Simulation summary

According to PBE0-D3(BJ)//ωB97X-D3(BJ), the gas-phase dissociative ionization e⁻ + MoCpH(CO) → MoCp(CO) + H⁺ + 2 e⁻ (remark: not checked against measurements; a ground state's spin is unsure) has a thermochemical onset at 0 K of 16.23 eV.